Computed values

Formula	Space group	Case	Method	Remark	net spin moment [μB per atom]
CoCu	P-6m2	(11-20) surface, 4.9 Å film	PBEsol	-	0.85
dhcp Co	P63/mmc	(0001) surface, 4.0 Å film	r2SCAN	-	1.77
TaCrO₄	I4₁md, tetragonal	-	PBEsol	-	0.50
Ru₄Mn₈Si₃Ge	P4̄3m, cubic	-	vdW-DF	doubtful	0.50
(001) alpha-Fe surface	-	4.3 Å film	PBEsol	-	2.80
Ni2MnIn	Fm-3m	(110) surface, 6.4 Å film	PW91	-	1.09
(110) Ni₃Pd surface	Pmmm, orthorhombic	8.3 Å film	PBEsol	-	0.60
TaVO₄	I4₁md, tetragonal	-	PBEsol	-	0.33